[DFT (LDA)] rock-salt VC in Fm-3m: DOS within ~0.4 eV of E_F = 0.580 states/eV per atom
[DFT-PBE] Sc2PtLi in Fm-3m, (110) surface, 7.0 Å film: DOS within ~0.2 eV of E_F = 1.193 states/eV per atom
[DFT-PBEsol] Li2ScBiS4 in C2/m, (010) surface, 9.4 Å film: EA = 3.91 eV
[rev-vdW-DF2] α-OSn in P4/nmm, two-dimensional structure, 2 ML: cleaving energy = 0.42 J m-2
[HSE06@PBE] (100)-oriented CdPb₃Te₄ surface in C2/m, t_film = 21.9 Å: computed band gap E_g = 0.93 eV
[r²SCAN+D4] Ga, (0001) film, about 12 Å thick, with Al for the outermost Ga (remark: doubtful): DOS within ~0.2 eV of E_F = 0.399 states/eV per atom
[DFT-PBE] CSi in Imm2 (remark: doubtful: the gap is so narrow that the bands may be inverted): hole effective mass (harmonic mean over directions) = 0.474 m_e; vs experiment: CSi (α, P63mc): hole mass 1 m_e (weighted average)
[DFT-PBEsol] (110)-oriented TaTe₄ surface in P4/mcc, t_film = 18.4 Å: E_vac − E_F = 3.93 eV
[PET-OMat-S (machine-learned potential)] MnNiSeTe in P3m1: V/N = 18.8 Å^3/atom
[revPBE] IrMn₃ in P6₃/mmc: DOS within ~0.2 eV of E_F = 1.067 states/eV per atom
[DFT-PBEsol] GeO₈Sn₂Zr in I4̄: formation energy = -2.12 eV per atom
[DFT-PBEsol] TaWMoP3 in P3m1, (11-20) surface, 8.1 Å film: E_vac − E_F = 4.52 eV
[DFT-PBE] (001)-oriented CoCu surface in P2/m, t_film = 6.1 Å: magnetization M = 0.84 μB/atom
[vdW-DF-cx] (112̄0)-oriented MoN surface in P6₃/mmc, t_film = 5.7 Å (remark: doubtful: it includes the strain energy of another functional's geometry): specific surface energy = 2.92 J m-2
[DFT-PBE] GeSi₃Sn₂ in Imm2 (remark: doubtful: the gap is so narrow that the bands may be inverted): hole effective mass (harmonic mean over directions) = 0.106 m_e
[PET-OMAD-S (machine-learned potential)] NbTa₁₀V in C2/m: bulk modulus = 173 GPa